Calculated properties

Compound, System, Functional, Remark, XPS chemical shift ΔEb of the Zn 2p level relative to its mean in the defect-free film [eV]
a-InGaZnO₄ cooled at a rate of 270 × 10¹² K/s, "Zn atom (neighbours O at 1.92, 1.95 and 1.97 Å; H at 1.71 Å; nearest metal In at 2.90 Å; 1.71 Å from the defect) at interstitial H (charge -1; as H on metal; nearest metals Zn at 1.7 Å, In at 1.9 Å, Ga at 2.9 Å, In at 3.1 Å and Ga at 3.5 Å)", LAK ΔSCF on r2SCAN geometries, "not checked against measurements; a learned potential made the glass; usually not the lowest form at this charge; includes a lasting rearrangement of the glass; without the cell's charged background, about 0.2 eV higher per unit of positive charge", -0.41